{"formula": "Ca3BN3", "sg": "P4/mmm", "case": "(100) slab, terminated by half a layer of Ca2N, with CaBN2 beneath, from the bulk band edges", "xc": "r2SCAN meta-GGA", "remark": "The ionisation energy lies outside the usual range, so it may be wrong", "EA [eV]": 0.84}